Computed values

Q: What does ωB97M-V//ωB97X-D3(BJ) give for the gas-phase dissociation Et2S⁺ → CH3CHSCH2CH3⁺ + H (parent molecule: diethyl sulfide) (remark: not checked against measurements)?
A: The dissociation energy at 0 K is 1.87 eV.

Q: What does DLPNO-CCSD(T)/CBS//B3LYP-D4 plus ωB97M-V/SMD solvation give for the aqueous oxidation of the Si-H bond of Si(OSiH3)(SiH3)(OH)-H (a cluster model of silicon with oxygen) by H2O2 (3 additional explicit water molecules, 1 M etchant, stepwise oxidation) (remark: this method missed its lab check; in ωB97M-V/SMD it lies below a neighboring minimum, so is no barrier from that side)?
A: The relative Gibbs energy of TS1 (Si-O bond forming and H transfer, 25 °C, separated reactants taken as zero) is 68.8 kJ mol⁻¹.

Q: What does r²SCAN on r²SCAN+rVV10 geometries give for a surface O atom (bonded to 4 Al; 2.1 Å below the surface's top heavy atom; one of 21 alike) of fluorinated α-Al2O3(0001), with 15.3 bridging F per nm²?
A: The net Bader charge of the oxygen atom in the ground state is -1.67 e and the Bader atomic charge q(O) in the core-hole final state, hole charge counted is -0.95 e.

Q: What does HSE06 (relaxed in HSE06) give for interstitial oxygen in amorphous indium gallium oxide (In:Ga = 3:1) (at a site where it rests at charge 0 as a peroxide ion, with O bonded to In at 2.18 Å, In at 2.20 Å, In at 2.37 Å, and O bonded to Ga at 2.14 Å, In at 2.19 Å) (remark: a learned potential made the glass; not checked against measurements, and a related check on crystals missed; one site in one model)?
A: The acceptor level (-/0) below Ec is -0.26 eV and the acceptor ionization energy (-/0) is 2.58 eV.

Q: What does ωB97M-V//PBE0-D3(BJ) give for the gas-phase reaction SiH(NMe2)3 + NH3 → SiH(NH2)(NMe2)2 + HNMe2 (remark: not checked against measurements; the barrier from the reactants' complex may be much higher)?
A: The single-step enthalpy of the transition state relative to separated reactants at 298 K is 109.5 kJ mol⁻¹, the activation Gibbs energy ΔG‡ at 298 K and 1 bar for a single step, with separated reactants as the zero of energy is 160 kJ mol⁻¹, the activation Gibbs energy ΔG‡ at 500 K and 1 bar for a single step, with separated reactants as the zero of energy is 195 kJ mol⁻¹ and the activation Gibbs energy ΔG‡ at 700 K and 1 bar for a single step, with separated reactants as the zero of energy is 229 kJ mol⁻¹.

Task: estimate the r²SCAN result for an H atom (neighbours Zn at 1.66 Å (which has 4 O); nearest O at 1.96 and 2.36 Å) with the most spin in its sphere at interstitial H (charge 0; as H on metal; nearest metals Zn at 1.7 Å, Ga at 2.4 Å, In at 2.7 Å, Zn at 2.8 Å and Ga at 2.9 Å) in non-crystalline InGaZnO₄ (remark: a learned potential made the glass; the structure isn't a minimum in HSE06; this form is never the stable one in HSE06).
Answer: isotropic hyperfine coupling a_iso(¹H) 803 MHz, smallest-magnitude eigenvalue of the ¹H hyperfine matrix 801 MHz, ¹H hyperfine coupling tensor principal component (intermediate in magnitude) 802 MHz and ¹H A-tensor principal value (largest by absolute value) 805 MHz

Task: estimate the HSE06 result for a B–B defect pair (B_{Si}–B_{Si}) in 4H-SiC (space group P6₃mc) (lowest formation energy configuration for each q) (remark: not checked against measurements).
Answer: relaxation volume in charge state -1 with the Fermi level at the valence band maximum -10.2 Å3, relaxation volume in charge state -1 with the Fermi level at the conduction band minimum -10.6 Å3, formation energy shift per percent of tensile biaxial (001) strain, q = -1, at EF = EV 282 meV/%, minimum ∂E_form/∂ε over orientations, uniaxial tension along [100] with lateral relaxation, charge state -1, Fermi level at Ev 85 meV/% and upper limit over orientations of the formation energy vs. tensile strain slope, uniaxial stress along [100], charge -1, Fermi energy at the valence band edge 150 meV/%

Q: What does HSE06 ΔSCF on r²SCAN+rVV10 geometries give for a Cl atom (bonded to Si, and to Hf of the surface; Cl-Si 2.32 Å, Cl-surface Hf 2.68 Å) of intact adsorbed Si(nPr)Cl3 on hydroxylated monoclinic HfO2(-111), with 2.3 terminal OH and 2.3 bridging OH per nm² (coverage 0.76 per nm²) (remark: not checked against measurements; at best metastable, as a reacted form is lower)?
A: The core-level Cl 2p3/2 binding-energy shift (relative to Cl bonded to Si in gaseous Si(nPr)Cl3) is -2.24 eV.

Q: What does a collision-limit estimate on CCSD(T)//PBE0-D3(BJ) give for the gas-phase reaction MoCl5(OEt) → MoCl5 + OEt (remark: not checked against measurements)?
A: The log10 of an upper bound on the high-pressure rate constant in s⁻¹ at 200 °C is -2.2, the log10 of an upper bound on the high-pressure rate constant in s⁻¹ at 300 °C is 1.7 and the log10 of an upper bound on the high-pressure rate constant in s⁻¹ at 400 °C is 4.4.

Q: What does r²SCAN ΔSCF on r²SCAN+rVV10 geometries give for an N atom (in C2H6N; bonded to 2 C, and to C of the surface) of reacted Sn(NMe2)4 (split into C7H21N3Sn (with CH3 from the slab, with no bond to the surface) and C2H6N (on Si)) on (101) face of alpha-cristobalite (SiO₂) bearing 4.9 silicon-bonded CH₃ groups per square nanometer (adsorbate coverage of 0.61 per nm²) (remark: not checked against measurements; other products may be lower)?
A: The ΔBE(N 1s) relative to N bound to 2 C and Sn in TDMASn vapor is 1.47 eV, the initial-state contribution to the N 1s core-level shift relative to N bonded to 2 C and Sn in gas-phase Sn(NMe2)4 is 1.74 eV and the final-state (screening) part of the N 1s shift (relative to N bonded to 2 C and Sn in gaseous Sn(NMe2)4) is -0.27 eV.

Q: What does rev-vdW-DF2 give for solid Ir(C6H8)(C5H4Me) (C6H8 has SMILES C1=CCCC=C1) (P21/c molecular crystal with 4 formula units in the primitive unit cell)?
A: The mass density is 2.431 g/cm^3, the unique-axis lattice constant is 27.185 Å and the wavenumber of the softest optical mode at Γ is 18 cm-1.

Task: estimate the harmonic transition-state theory on RPBE//rev-vdW-DF2 result for the reaction Al(Me-amd)I* → Al(Me-amd)* + I* on Al/Rh-terminated RhAl(110) (Me-amd: N,N'-dimethylacetamidinate).
Answer: 300 °C reverse rate constant per site at unit coverages, log10(k/s⁻¹) 8.5

Task: estimate the LC-ωPBE-D3(BJ)/SMD//B3LYP-D4 result for the aqueous cleavage of the Si-Si bond of Si(OH)3-SiH3 (a cluster model of silicon) by F⁻ (4 further explicit waters, etchant at 1 mol/L, associative path) (remark: this method missed its lab check).
Answer: G(reactant complex) − G(separated reactants) at 25 °C 11.7 kJ mol⁻¹, ΔG_TS1 relative to the sum of the isolated reactants (Si–F bond making, T = 25 °C) 47.7 kJ mol⁻¹, ΔG(INT1, adduct) at 25 °C relative to separated reactants 29.0 kJ mol⁻¹, G_rel of the second TS (Si–Si bond rupture, 25 °C, zero at the isolated reactants) 65.0 kJ mol⁻¹, ΔG of the second intermediate vs. separated reactants (bond broken, new group bound to the center, 25 °C) 38.9 kJ mol⁻¹ and Gibbs energy ΔG of transition state 3 (hydrogen transfer step) with respect to infinitely separated reactants at 25 °C 36.9 kJ mol⁻¹

Task: estimate the ωB97X-D3(BJ) result for gaseous SnH2(OH2)⁻ (doublet, in loosely held pieces, anion of: aquadihydridotin).
Answer: shortest tin–hydrogen distance 1.807 Å and r(Sn-O) 3.818 Å

Q: What does HSE06 give for t-ZrO₂ (space group P42/nmc) co-doped with 6.25% Gd and 6.25% Ga on cation sites plus 3.12% compensating V_O per O site (σ = 0, single SQS configuration, Zr₂₈Gd₂Ga₂O₆₂) (remark: not checked against measurements; 4f levels left out)?
A: The computed band gap (counting any defect levels) is 5.6 eV.

Task: estimate the r²SCAN+rVV10//rev-vdW-DF2 result for the elementary reaction Ta(CH₃C(CH₂)CH₃)F₄* → TaF₄* + CH₃C(CH₂)CH₃* on the Al termination of Al₃Ta(110) (remark: the same calculation in rev-vdW-DF2 missed its lab check; the barrier may be too low, as DFT didn't follow the whole path).
Answer: activation energy from the adsorbed reactant 1.02 eV

Q: What does HSE06 on r²SCAN geometries give for a Zn atom (bonded to 4 O; 3.54 Å from the defect) at an O vacancy holding one H (charge +1; as H on metal; the missing O was bonded to 3 In; nearest metals In at 2.1 Å, In at 2.1 Å, In at 2.6 Å, In at 3.3 Å and Zn at 3.5 Å) in amorphous In-Ga-Zn oxide (In:Ga:Zn = 2:1:2) (remark: such values missed their lab check; a learned potential made the glass)?
A: The QCC C_Q for Zn-67 is 16.4 MHz.

Q: What does ωB97M-V//ωB97X-D3(BJ) give for the gas-phase dissociation In(EtCp)Me2⁻ (rearranged) → InMe2⁻ + EtCp (remark: not checked against measurements)?
A: The dissociation energy at 0 K is 1.82 eV.

Task: estimate the scalar-relativistic PBE0 result for an isolated pair of neutral Ca and Rh atoms (lowest electronic state found, relative to the separate atoms) (remark: not checked against measurements).
Answer: V(r = 0.25 Å) 9392.3 eV, V(r = 0.3 Å) 6263.9 eV, V(r = 0.35 Å) 4242.4 eV, V(r = 0.4 Å) 2953.0 eV, V(r = 0.45 Å) 2126.2 eV and V(r = 0.5 Å) 1569.0 eV

Q: What does PBEsol on r²SCAN+rVV10 geometries give for rutile TiO2 with 2 Ga for Ti and 2 interstitial Li in 8 formula units (lowest arrangement found, stress-free, space group C2, the ideal rutile cell's axes a ≤ b) (remark: not checked against measurements; functionals give different forms of the rutile cell)?
A: The mean Born dynamical charge of oxygen in the a direction is -2.39 e, the average Z*bb(O) is -2.34 e, the average c-axis Born charge of oxygen is -3.11 e, the mean Born dynamical charge of lithium in the a direction is 1.19 e, the average Z*bb(Li) is 1.13 e and the average c-axis Born charge of lithium is 1.05 e.

Q: What does HSE06 on r²SCAN+rVV10 geometries give for Mg:ZrO₂ in the antipolar Pbca phase, 9.38 cation% Mg, with compensating V_O on 4.69% of O sites (σ = 0, single SQS configuration, Zr₂₉Mg₃O₆₁) (remark: not checked against measurements; a more distorted form of the stress-free polar phase is lower)?
A: The offset of the highest occupied level from that of the polar Pca2_1 phase, aligned at the anions is -0.16 eV and the CBO with respect to the polar Pca21 phase, aligned at the anions is 0.03 eV.

Q: What does ωB97M-V/SMD//B3LYP-D4 give for the bond-breaking attack of aqueous OH⁻ on the Si–Cl bond of a Si(OSiH₃)₂(OH)-Cl cluster modeling a residual Cl impurity in SiO₂ (3 extra explicit H2O, [etchant] = 1 M, direct route, no adduct) (remark: this method missed its lab check)?
A: The ΔG‡ at 25 °C (maximum rise in G from the reactants or any prior minimum) is 46.0 kJ mol⁻¹ and the decadic logarithm of the Eyring–Polanyi rate per bond in s⁻¹ at 25 °C with etchant at 1 mol dm⁻³ is 4.7.

Q: What does CCSD(T)//ωB97X-D3(BJ) give for the gas-phase ion-pair formation e⁻ + BF3(OH2) → BF3⁻ + H2O⁺ + e⁻ (remark: not checked against measurements)?
A: The 0 K thermochemical threshold energy is 13.47 eV.

Q: What does LAK on r²SCAN geometries give for 3C-SiC (F-43m) with Bi on 3.7% of the C sites (1.8×10²¹ cm⁻³) (periodic array of neutral dopants, at the undoped r2SCAN lattice, no spin-orbit coupling) (remark: not checked against measurements)?
A: The ΔE_CBM (doped minus undoped, host cores aligned) is -0.336 eV, the spectral weight retained by the conduction band edge is 89 % and the percentage contribution of bismuth to the conduction band minimum (CBM) is 4.7 %.

Task: estimate the PBEsol + Boltzmann transport with a constant relaxation time result for BaPdGe₃ (space group I4mm) (cell and coordinates from the r²SCAN meta-GGA) (remark: the same calculation in r2SCAN missed its lab check on Hall coefficients for a constant mean free path; the mean Hall coefficient's sign depends on the scattering that is assumed).
Answer: ordinary RH (B ∥ a, B → 0, 295 K) 1.95 ×10⁻¹⁰ m³/C, RH (ordinary, B → 0, B ∥ c, T = 295 K, negative if electron-like) 3.22 ×10⁻¹⁰ m³/C and ordinary RH at 295 K (low-field limit, directional average, negative if electron-like) 2.37 ×10⁻¹⁰ m³/C

Task: estimate the detailed balance with unit sticking on optB88-vdW//rev-vdW-DF2 result for c-CH₂CH₂CH₂CHCH on NiAl(110) with mixed Al/Ni termination (remark: the same calculation in rev-vdW-DF2 missed its lab check on binding energies).
Answer: log10 of the rate constant for desorption in s⁻¹ at 200 °C 10.3, log10 of the rate constant for desorption in s⁻¹ at 300 °C 11.2 and log10 of the rate constant for desorption in s⁻¹ at 400 °C 11.9

Q: What does r²SCAN give for an In atom (neighbours O at 2.10, 2.15, 2.18 and 2.19 Å; nearest metal In at 3.15 Å; 2.02 Å from the defect) with the most spin in its sphere at an O vacancy (charge +1; the missing O was bonded to 3 In; nearest metals In at 2.0 Å, In at 2.0 Å, In at 2.3 Å, Zn at 3.4 Å and Zn at 3.5 Å) in a-In-Zn-O (cation ratio In:Zn = 5:1) (remark: a learned potential made the glass; it may ionize in a larger cell; this form is never the stable one in HSE06)?
A: The s-like net spin within the atom's PAW radius is 0.088 electrons, the p-orbital spin population in the atom's PAW sphere is 0.054 electrons and the spin-up minus spin-down d occupation in the atom's PAW sphere is 0.003 electrons.

Task: estimate the r²SCAN with semicore states result for an O atom (bonded to 3 In and 1 Zn at 2.06 to 2.27 Å) in amorphous indium gallium zinc oxide with an atomic ratio of In:Ga:Zn = 3:2:1 (undefected host, quenched structure no. 2) (remark: such values missed their lab check; a learned potential made the glass).
Answer: ¹⁷O quadrupole coupling C_Q (eQV_zz/h) 2.61 MHz

Q: What does HISS give for Cr incorporated on the Ga sublattice (Cr_{Ga}) in zinc-blende GaAs (space group F4̄3m) (total magnetic moment 3 μB for q = 0 and 4 μB for q = -1) (remark: from an extrapolated curve; such barriers missed their lab check, and real ones can be far lower)?
A: The ΔEb for electron capture, q = 0 (classical, from potential energy curves along the configuration coordinate) is 1.78 eV and the classical hole-capture energy barrier from the crossing of the configuration-coordinate curves, initial charge -1 is 0.24 eV.

Q: What does r²SCAN on HSE06 geometries give for a H–C defect pair (Hᵢ–Cᵢ) in diamond (C) (charge 0, spin 1/2, about Cs symmetry, nucleus: C with 1 H at 1.01 Å and 3 C at 1.32 to 1.44 Å, part of the defect, 1.32 Å from the atom with the most spin) (remark: in a test radical the isotropic part was over 25% off the all-electron value)?
A: The ¹³C Fermi contact term a is -26.1 MHz and the b(¹³C) (where A∥ = a + 2b) is -2.23 MHz.

Q: What does binary-encounter-Bethe (BEB) theory on Hartree-Fock orbitals with an ωB97M-V threshold give for gaseous TeI4 (name: tellurium tetraiodide) (remark: not checked against measurements)?
A: The electron collisional ionisation rate coefficient in a Maxwellian plasma with kT_e = 2 eV is 1.6e-15 m³/s, the electron collisional ionisation rate coefficient in a Maxwellian plasma with kT_e = 3 eV is 1.1e-14 m³/s, the electron collisional ionisation rate coefficient in a Maxwellian plasma with kT_e = 5 eV is 5.7e-14 m³/s and the electron collisional ionisation rate coefficient in a Maxwellian plasma with kT_e = 10 eV is 2.4e-13 m³/s.

Task: estimate the r²SCAN+rVV10 result for C on B's site beside a vacancy of N in free-standing monolayer h-BN (remark: the conduction band edge is a weakly bound state; an unsure charge correction; such values missed their lab check).
Answer: double acceptor level (2-/-) below Ec -0.42 eV